First-principles data

FrScSe2 in P6_3/mmc, no. 194, (11-20) surface plane, 6.0 Å thick; DFT-HSE06; calculated band gap: 2.17 eV
ZnTa2N4 in I4_1/amd, no. 141, Cu on the Zn site, on 1 of 4 sublattice sites; OFR2 (remark: doubtful: the moment doesn't fit the electron count, so bands are partly filled on this k-mesh); calculated occupied-unoccupied gap: 0.000 eV
Mg4Co in I4/m, no. 87, neutral Mg interstitial, periodic cell with 60 atoms; r²SCAN+rVV10; mean density of states in a window of roughly ±0.4 eV centred on E_F: 0.443 states/eV per atom; spin polarization around the Fermi energy: -28.87 %; total spin magnetic moment of the cell: 12.19 μB; maximum atom-resolved spin moment: 1.575 μB
V3PtN in C2/m, no. 12; DFT-PBEsol; formation energy from the elements: -0.84 eV per atom
ScMnGe in I4/mmm, Hf substituting for Sc, 1 in 10; DFT-r2SCAN; mean density of states in a window of roughly ±0.4 eV centred on E_F: 0.712 states/eV per atom; spin polarization around the Fermi energy: -22.47 %; total spin magnetic moment of the cell: 38.01 μB; maximum atom-resolved spin moment: 3.885 μB
V4C3 in Cmmm, no. 65; optB88-vdW; mean density of states in a window of roughly ±0.4 eV centred on E_F: 0.609 states/eV per atom
ZrAuGaSn in Pmmm; DFT-r2SCAN; mean density of states in a window of roughly ±0.4 eV centred on E_F: 0.415 states/eV per atom
ordered Mg0.5Zn0.5Te in Fdd2, no. 43; SCAN+rVV10; calculated band gap: 2.20 eV
FePt2Ni, slab cut parallel to the (100) plane, ≈9 Å thick, Fe → Co substitution at the outermost Fe sites; DFT-PBEsol; electron work function: 5.21 eV
Pb3Sn2Se5 in Immm, no. 71, (001) surface plane, 10.7 Å thick; DFT-HSE06; calculated E_g^dir: 0.474 eV
ordered ZnS0.6Te0.4 in Cm, no. 8, neutral Te vacancy (site 2 of 2), pure-element reservoirs, 30-atom supercell; PET-OMat-S (machine-learned potential); energy of formation: 2.19 eV
HfNiSb in Pmma, no. 51; rVV10; calculated band gap: 0.00 eV
Ca3N2 in P-3m1, (10-11) surface, 8.9 Å film; DFT (LDA); E_vac − E_VBM: 2.58 eV
KGdPdO3 in C2/m, no. 12, (100) surface plane, 18.8 Å thick; DFT-HSE06; calculated band gap: 2.45 eV
MgPb2Sn2Se5 in Imm2, no. 44, (010) surface plane, 12.0 Å thick; HSEsol (remark: doubtful: it includes the strain energy of another functional's geometry); E_surf: 0.14 J/m^2
MnAu2Ag6 in P-1, no. 2; DFT-PBEsol; volume: 16.5 A^3/atom